[SCAN] Ge15C in P1, neutral Ge vacancy (site 2 of 15), 32-atom cell: density of states within about 0.4 eV of the Fermi energy = 0.182 states/eV per atom